Task: estimate the r2SCAN ΔSCF on r2SCAN+rVV10 geometries result for a C atom (in C4H11OSi; bonded to 3 H and C) of the adsorbed product of the step O-H* + SiMe3(OEt) → O-SiMe2(OEt)* + CH4 on α-cristobalite SiO2(101) with 4.9 single silanols per nm² (coverage 0.61 per nm²) (remark: its lab check passed, but had no case like this; the product may have lower forms).
Answer: C 1s BE (vs. E_vac of the adsorbate-free surface, one-point calibration to experiment) 290.74 eV

Q: What does RPBE ΔSCF on r2SCAN+rVV10 geometries give for a C atom (bonded to 2 C and N, and to Ru of the surface; C-C 1.42 to 1.44 Å, C-N 1.42 Å, C-surface Ru 2.35 Å) of intact adsorbed benzotriazole on uncovered (0001) face of ruthenium (at a coverage of 0.99/nm²) (remark: its lab check passed, but had no case like this)?
A: The carbon 1s electron binding energy below the Fermi level after calibration against a single experimental peak is 285.49 eV.

Task: estimate the PBEsol ΔSCF on r2SCAN+rVV10 geometries result for a C atom (bonded to 3 F and C) of intact adsorbed CF3COOH on Ir(111)-(2×2) with 0.25 ML of O in fcc sites (at a coverage of 0.98/nm²) (remark: its lab check passed, but had no case like this; at best metastable, as a reacted form is lower; a bond of the surface opens).
Answer: carbon 1s electron binding energy below the Fermi level after calibration against a single experimental peak 290.97 eV

Task: estimate the PBEsol ΔSCF on r2SCAN+rVV10 geometries result for a C atom (bonded to H and 2 C, and to Mo of the surface; C-C 1.43 to 1.46 Å, C-surface Mo 2.25 Å; one of 2 alike) of intact adsorbed benzotriazole on uncovered (110) face of molybdenum (at a coverage of 0.89/nm²) (remark: its lab check passed, but had no case like this).
Answer: carbon 1s electron binding energy below the Fermi level after calibration against a single experimental peak 284.26 eV

Q: What does HSE06 ΔSCF on r2SCAN+rVV10 geometries give for a C atom (bonded to 2 F and C, and to O of the surface) of intact adsorbed hexafluorobutadiene on clean α-Al2O3(0001) (at a coverage of 0.73/nm²) (remark: its lab check passed, but had no case like this)?
A: The C 1s BE (vs. E_vac of the adsorbate-free surface, one-point calibration to experiment) is 296.94 eV.

Q: What does r2SCAN ΔSCF on r2SCAN+rVV10 geometries give for a C atom (bonded to O, and to Hf of the surface) of intact adsorbed CO on hydroxylated m-HfO2(-111) slab with 2.3 singly coordinated and 2.3 bridge-bonded OH groups per nm² of surface (at a coverage of 0.76/nm²) (remark: its lab check passed, but had no case like this; less sure, as electrons probably drifted into a level that the hole pulls down)?
A: The C 1s BE (vs. E_vac of the adsorbate-free surface, one-point calibration to experiment) is 293.53 eV.

Q: What does RPBE ΔSCF on r2SCAN+rVV10 geometries give for a C atom (in C4F3; bonded to C, and to 2 Ru and Al of the surface) of reacted hexafluorobutadiene (split into 3 × F (on Al and Ru) and C4F3 (on Al and Ru)) on clean RuAl(110) surface (at a coverage of 1.00/nm²) (remark: its lab check passed, but had no case like this; other products may be lower)?
A: The carbon 1s electron binding energy below the Fermi level after calibration against a single experimental peak is 283.34 eV.